Calculations on the Ag dopant in an asymmetrical Σ9 [1-10] (111)/(-1-15) tilt grain boundary of FCC Cu (one Cu atom replaced by solute per 1.00 nm² of GB, 3.2 Å from the boundary plane) with r²SCAN (remark: this method missed its lab check) yield a solute binding energy relative to a substitutional site in bulk Cu, negative if bound of -0.28 eV.